DFT results

| formula | symmetry | system | method | remark | defect formation energy [eV] |
|---|---|---|---|---|---|
| AgZn5 | P-62m | neutral B interstitial, 36-atom cell, Zn-rich | PET-OMat-S (machine-learned potential) | - | 2.6 |
| AuSb$_2$F$_{12}$ | P$\bar{1}$, No. 2 | neutral H interstitial, 30-atom cell, from the pure elements | DFT (LDA) | doubtful: it includes the strain energy of another functional's geometry | -2.0 |
| MnCoAl$_{12}$ | Amm2, No. 38 | neutral vacant Al site (next to 9 Al and 2 Mn), 28-atom cell, from the pure elements | DFT-PBEsol | - | 1.6 |
| Nb$_3$Mo$_4$ | R3m, No. 160 | neutral vacant Mo site (next to 7 Mo and 7 Nb), 28-atom cell, Mo-rich | SevenNet-l3i5 (machine-learned potential) | - | 3.3 |
| RbKAgP | Amm2, No. 38 | neutral P antisite on the Ag site, 32-atom cell, from the pure elements | DFT-r2SCAN | - | 0.7 |
| Ra$_2$MgSb$_2$ | Ibam, No. 72 | neutral vacant Mg site, 30-atom cell, from the pure elements | DFT-PBEsol | - | 2.0 |
| In$_2$Ga$_2$Al$_3$N$_7$ | Cm, No. 8 | neutral Ga antisite on the Al site (site 1 of 3), 28-atom cell, from the pure elements | DFT-PBEsol | doubtful: the cell isn't fully relaxed | 1.8 |
| KTe$_3$O$_6$F | R$\bar{3}$, No. 148 | neutral interstitial O, 44-atom cell, from the pure elements | SevenNet-l3i5 (machine-learned potential) | - | 0.5 |
| MnI$_4$ | P$\bar{1}$, No. 2 | neutral vacant I site (1-fold site), 30-atom cell, Mn-rich | rVV10 | - | 0.1 |
| ordered NbW$_{0.5}$Mo$_{0.5}$ | P4/mmm, No. 123 | neutral C interstitial, 32-atom cell, from the pure elements | PET-OMat-S (machine-learned potential) | - | 0.2 |
| MgTa$_2$Pd$_9$ | P4/mmm, No. 123 | neutral vacant Ta site, 24-atom cell, from the pure elements | MS-PBEl | doubtful: it includes the strain energy of another functional's geometry | 3.2 |
| Lu$_5$Ge$_3$O | P6$_3$/mcm, No. 193 | neutral vacant O site, 36-atom cell, from the pure elements | DFT-PBEsol | - | 5.9 |
| barium cadmium diphosphate (BaCdP$_2$O$_7$) | P$\bar{1}$, No. 2 | neutral P antisite on the Cd site, 44-atom cell, from the pure elements | r2SCAN+D3(BJ) | doubtful: it includes the strain energy of another functional's geometry | 3.4 |
| MgCd5S6 | R3 | neutral F interstitial, 24-atom cell, from the pure elements | TM | doubtful: it includes the strain energy of another functional's geometry | -1.9 |
| Ca2IrSn8 | P4/mmm | neutral Sn vacancy (site 2 of 3), 33-atom cell, from the pure elements | DFT-r2SCAN | - | 0.5 |
| NaBiTi2O6 | P4mm | neutral O interstitial, 30-atom cell, from the pure elements | DFT-PBEsol | - | 0.7 |
| CuFe$_2$Ge$_2$ | Pmma, No. 51 | neutral vacant Cu site, 30-atom cell, from the pure elements | PET-OMat-S (machine-learned potential) | - | 0.4 |
| Ti$_3$Ta$_3$C$_4$Si$_2$ | P$\bar{3}$m1, No. 164 | neutral vacant C site (site 2 of 2), 48-atom cell, from the pure elements | DFT-r2SCAN | - | 2.4 |
| Hg2Zn4S3Se3 | P1 | neutral S interstitial, 24-atom cell, from the pure elements | DFT-HSE06 | doubtful: it includes the strain energy of another functional's geometry | 1.8 |
| Hf2Sn2S7Se | Pm | neutral S vacancy (site 7 of 7), 24-atom cell, from the pure elements | BEEF-vdW | doubtful: it includes the strain energy of another functional's geometry | 1.8 |
| InGa$_6$N$_7$ | R3, No. 146 | neutral vacant Ga site (site 2 of 2), 28-atom cell, from the pure elements | SevenNet-0 (machine-learned potential) | - | 7.4 |
| NaBiHf2O6 | Imm2 | neutral Na interstitial, 30-atom cell, from the pure elements | DFT-PBEsol | - | 1.6 |
| In7AlP4As4 | Pm | neutral In vacancy (site 7 of 7), 32-atom cell, from the pure elements | DFT (LDA) | doubtful: it includes the strain energy of another functional's geometry | 3.9 |
| triclinic Pb6SSeTe4 | P1 | neutral Pb on the Te site (site 4 of 4), 36-atom cell, chemical potentials of the pure elements | DFT-HSE06 | doubtful: it includes the strain energy of another functional's geometry | 2.5 |
| Sr$_2$TiRuO$_6$ | Fm$\bar{3}$m, No. 225 | neutral Ti antisite on the Sr site, 40-atom cell, from the pure elements | DFT-PBEsol | - | 1.3 |
| CsMnCl3 | Pm-3m | neutral O interstitial, 30-atom cell, from the pure elements | DFT (LDA) | doubtful: it includes the strain energy of another functional's geometry | 0.4 |
| MgSc$_2$SnN$_4$ | Pmm2, No. 25 | neutral vacant Sc site (site 2 of 2), 32-atom cell, from the pure elements | DFT-r2SCAN | - | 10.3 |
| Ga$_2$Al$_6$N$_7$P | P3m1, No. 156 | neutral Al antisite on the Ga site (next to 4 N), 48-atom cell, from the pure elements | PET-OMAD-S (machine-learned potential) | - | -1.7 |
| ordered Hf$_{0.5}$Ti$_{0.5}$N | I4$_1$/amd, No. 141 | neutral vacant Ti site, 32-atom cell, from the pure elements | WC | doubtful: it includes the strain energy of another functional's geometry | 2.9 |
| In$_4$GaBAs$_6$ | P1, No. 1 | neutral Ga antisite on the In site (site 1 of 4), 36-atom cell, from the pure elements | DFT (LDA) | doubtful: it includes the strain energy of another functional's geometry | -0.3 |
| Pd$_2$AuZn$_3$ | P4/mmm, No. 123 | neutral Pd antisite on the Au site, 24-atom cell, from the pure elements | DFT-PBEsol | - | -0.7 |
| Ba2AuO2Br | R-3m | neutral Au-on-Br antisite, 24-atom cell, from the pure elements | SCAN | doubtful: it includes the strain energy of another functional's geometry | 3.4 |